formula & symmetry & case & theory & remark & result \\
\hline
alpha-Al2O3 & R-3c & Mg on Al's site next to Si on Al's site, charge 0 & r2SCAN & such values missed their lab check, which had only other elements & initial-state Al 2p core-level shift (CLS) in binding energy vs. pristine bulk, mean over 2 atoms 2.8 Å from the defect centre 0.01 eV; initial-state Al 2p core-level shift (CLS) in binding energy vs. pristine bulk, mean over 3 atoms 2.9 Å from the defect centre 0.03 eV \\
wurtzite AlN & P63mc & Hf on Al's site next to interstitial H, charge 0 & r2SCAN & such values missed their lab check, which had only other elements & defect-induced change in the 2p binding energy of one aluminum atom 5.3 Å from the center of the defect (initial-state model, relative to the perfect crystal) 0.24 eV \\